Crystal; Case; Method; Remark; Minimum Sn-Ir distance from the solute [Å]; Atoms-in-molecules (AIM) charge of the Sn solute atom [e]; Voronoi volume V_V of solute Sn [Å3]
interfacial Sn in coherently matched Ir(111)/Ru(0001); most stable site, one solute atom per 0.77 nm², matched at 1:1 surface cells, rotated by 0°, Ru strained by 0.5% and 0.5%; r2SCAN; an idealized interface, with no sites tried inside the Ru; 2.75; 1.17; 15.0